DFT results

We ran r2SCAN+U fit to orders, Monte Carlo on LaMnO3 in P2_1/c, no. 14 and found that its Curie temperature by the fit to orders is 583 K. In the lab, LaMnO3 (phase not stated) shows a Curie temperature of 170 K (nonstoichiometric, 20% Mn4+, neutron diffraction). We ran r2SCAN fit to orders, Monte Carlo on SmTiO3 in Pnma, no. 62 and found that its Curie temperature by the fit to orders is 111 K. We ran r2SCAN+U fit to orders, Monte Carlo on PrMnO3 in Pnma, no. 62 and found that its Curie temperature by the fit to orders is 424 K. Experiment gives PrMnO3 (Pnma) a Curie temperature of 80 K (perovskite, off-stoichiometric, about 23% of Mn as Mn4+). We ran r2SCAN+U fit to orders, Monte Carlo on La2CoMnO6 in R-3 (transition: Curie) and found that its Curie temperature by the fit to orders is 241 K. Measurements on La2CoMnO6 (double perovskite, P21/c) find a Curie temperature of 230 K. When rhombohedral CrCl3 in R-3, no. 148 is calculated with r2SCAN+U+rVV10 fit to orders, Monte Carlo, the Curie temperature by the fit to orders is 34 K. In the lab, CrCl3 (phase not stated) shows a Curie temperature of 13 K (monolayer). We ran r2SCAN+U fit to orders, Monte Carlo on MgCoFe4O8 in F-43m (transition: Curie) and found that its Curie temperature by the fit to orders is 165 K. When NiCoMnF6 in P-31c, no. 163 (transition: Curie) is calculated with r2SCAN+U fit to orders, Monte Carlo, the Curie temperature by the fit to orders is 96 K. When MgCoMnF6 in Cmmm (transition: Curie) is calculated with r2SCAN+U fit to orders, Monte Carlo, the Curie temperature by the fit to orders is 37 K. We ran r2SCAN+U fit to orders, Monte Carlo on CrV2SbO8 in C2/m (transition: Curie) and found that its Curie temperature by the fit to orders is 111 K. We ran r2SCAN+U fit to orders, Monte Carlo on Mn2VF6 in R3, no. 146 (transition: Curie) and found that its Curie temperature by the fit to orders is 43 K. We ran r2SCAN fit to orders, Monte Carlo on BaNiF4 in R3m, no. 160 (transition: Curie) and found that its Curie temperature by the fit to orders is 120 K. When KCuCr2S4 in C2, no. 5 (transition: Curie) is calculated with r2SCAN fit to orders, Monte Carlo, the Curie temperature by the fit to orders is 74 K.